formula, symmetry, case, functional, remark, overall reaction energy per removed atom [eV]
bulk solid phase of SnF4, I4/mmm, etch reaction SnF4(s) + 2 THF(g) → SnF4(THF)2(g), rev-vdW-DF2//r2SCAN+rVV10, only r2SCAN+rVV10 has a lab check's verdict, -0.37
(10-10)-oriented LaCl3 surface, -, "reaction La* + 3 Cl* + 3 HNMe2(g) → La vacancy + La(NMe2)3(g) + 3 HCl(g) at a top La atom (originally bonded to 8 Cl), 1.96 nm² cell", ωB97M-V//r2SCAN+rVV10, r2SCAN+rVV10 missed its lab check on which materials etch, 9.94
HfF4(-111), -, "reaction Hf* + 4 F* + C2H6(g) → Hf vacancy + HfF3(C2H5)(g) + HF(g) at a top Hf atom (originally bonded to 6 F), 1.78 nm² cell", r2SCAN+rVV10, this method missed its lab check on which materials etch, 5.31
bulk solid phase of CaO, Fm-3m, etch reaction CaO(s) + 2 Hhfac(g) → Ca(hfac)2(g) + H2O(g), HSE06-D3(BJ)//r2SCAN+rVV10, only r2SCAN+rVV10 has a lab check's verdict, -0.09
AgCl(100), -, "reaction Ag* + Cl* + PMe3(g) → Ag vacancy + AgCl(PMe3)(g) at a top Ag atom (originally bonded to 4 Cl), 1.81 nm² cell", RPBE//r2SCAN+rVV10, "not checked against measurements; the whole slab distorted, so it may not be the real surface", -0.66
bulk solid phase of MgF2, P42/mnm, etch reaction MgF2(s) + 2 N2H4(g) → MgF2(N2H4)2(g), ωB97M-V//r2SCAN+rVV10, only r2SCAN+rVV10 has a lab check's verdict, 1.61
bulk PdCl2, Pnnm, etch reaction PdCl2(s) + 2 HI(g) → PdI2(g) + 2 HCl(g), RPBE//r2SCAN+rVV10, only r2SCAN+rVV10 has a lab check's verdict; another spin state is close in energy, 0.20
bulk solid phase of CdF2, Fm-3m, etch reaction CdF2(s) + 2 Hacac(g) → Cd(acac)2(g) + 2 HF(g), HSE06-D3(BJ)//r2SCAN+rVV10, only r2SCAN+rVV10 has a lab check's verdict, 2.11
amorphous HfOF2, -, "reaction Hf* + 4 F* + Hacac(g) → Hf vacancy + HfF3(acac)(g) + HF(g) at a top Hf atom (originally bonded to 6 F), 1.39 nm² cell", r2SCAN+rVV10, this method missed its lab check on which materials etch; one site of one small amorphous model, 2.65
"ScF3(100), fivefold site", -, "reaction Sc* + 3 F* + 3 iPrOH(g) → Sc vacancy + Sc(OiPr)3(g) + 3 HF(g) at a top Sc atom (originally bonded to 5 F), 1.62 nm² cell", rev-vdW-DF2//r2SCAN+rVV10, r2SCAN+rVV10 missed its lab check on which materials etch; includes a rearrangement of the surface; the vacancy's form may be peculiar to r2SCAN+rVV10, 6.57
(01-12) surface of α-AlF3 at its pentacoordinate site, -, "reaction Al* + 3 F* + DME(g) → Al vacancy + AlF3(DME)(g) (DME = 1,2-dimethoxyethane) at a top Al atom (originally bonded to 5 F), 1.92 nm² cell", ωB97M-V//r2SCAN+rVV10, not checked against measurements, 3.75
fluorinated α-phase Al2O3(0001) with 15.3 F per square nanometre, -, "reaction Al* + 3 F* + 2 PEt3(g) → Al vacancy + AlF3(PEt3)2(g) at a top Al atom (originally bonded to 3 O and 3 F), 1.37 nm² cell", ωB97M-V//r2SCAN+rVV10, not checked against measurements, 2.40
YF3(010) + 1 YF3 unit, -, "reaction Y* + 3 F* + CH4(g) → YF2(CH3)(g) + HF(g) at the added Y atom (originally bonded to 6 F), 1.66 nm² cell", HSE06-D3(BJ)//r2SCAN+rVV10, r2SCAN+rVV10 missed its lab check on which materials etch, 5.95
fluorinated monoclinic HfO2(-111) surface at a F coverage of 18.3 nm⁻², -, "reaction Hf* + 4 F* + 4 NH3(g) → Hf vacancy + Hf(NH2)4(g) + 4 HF(g) at a top Hf atom (originally bonded to 6 F; already out on the surface, 6.3 Å from its lattice site), in a rebuilt form of the surface, 1.31 nm² cell", HSE06-D3(BJ)//r2SCAN+rVV10, "r2SCAN+rVV10 missed its lab check on which materials etch; the surface has many rebuilt forms, and lower ones may exist; the surface is metastable, as it has a lower form", 7.19
bulk CaF2, Fm-3m, etch reaction CaF2(s) + 2 CO(g) → CaF2(CO)2(g), ωB97M-V//r2SCAN+rVV10, only r2SCAN+rVV10 has a lab check's verdict, 3.97
amorphous form of GaF3, -, "reaction Ga* + 3 F* + 2 NH3(g) → Ga vacancy + GaF3(NH3)2(g) at a top Ga atom (originally bonded to 5 F), 1.39 nm² cell", RPBE//r2SCAN+rVV10, not checked against measurements; one site of one small amorphous model, -0.24
Ni(111) with an adatom, -, "reaction Ni* + PF3(g) → Ni(PF3)(g) at the added Ni atom (originally bonded to 3 Ni), 1.30 nm² cell", r2SCAN+rVV10, not checked against measurements, 1.79
"fluorinated (111) surface of cubic bixbyite In2O3, 3.4 F atoms/nm²", -, "reaction In* + 3 F* + NMe3(g) → In vacancy + InF3(NMe3)(g) at a top In atom (originally bonded to 3 O and 3 F), 1.78 nm² cell", HSE06-D3(BJ)//r2SCAN+rVV10, not checked against measurements, 4.49
bulk solid phase of InF3, R-3c, etch reaction InF3(s) + PEt3(g) → InF3(PEt3)(g), RPBE//r2SCAN+rVV10, only r2SCAN+rVV10 has a lab check's verdict, 0.55
bulk Mo crystal, Im-3m, etch reaction Mo(s) + 2 CO(g) → Mo(CO)2(g), RPBE//r2SCAN+rVV10, not checked against measurements, 2.67
bulk solid phase of ZnF2, P42/mnm, etch reaction ZnF2(s) + 2 Htfac(g) → Zn(tfac)2(g) + 2 HF(g) (tfac = trifluoroacetylacetonate), HSE06-D3(BJ)//r2SCAN+rVV10, only r2SCAN+rVV10 has a lab check's verdict, 1.41
pristine NiO(100) surface, -, "reaction Ni* + 2 HCl(g) + PMe3(g) → Ni vacancy holding 2 H + NiCl2(PMe3)(g) at a top Ni atom (originally bonded to 5 O), 1.38 nm² cell", r2SCAN+rVV10, not checked against measurements; a structure isn't fully relaxed; another spin state is close in energy, -1.04
bulk solid phase of Sc2O3, Ia-3, etch reaction 1/2 Sc2O3(s) + 3 CF3COOH(g) → Sc(CF3COO)3(g) + 1.5 H2O(g), RPBE//r2SCAN+rVV10, only r2SCAN+rVV10 has a lab check's verdict, 0.16
BaF2(111), -, "reaction Ba* + 2 F* + 2 SiI4(g) → Ba vacancy + BaI2(g) + 2 SiFI3(g) at a top Ba atom (originally bonded to 7 F), 1.48 nm² cell", HSE06-D3(BJ)//r2SCAN+rVV10, r2SCAN+rVV10 missed its lab check on which materials etch, 4.21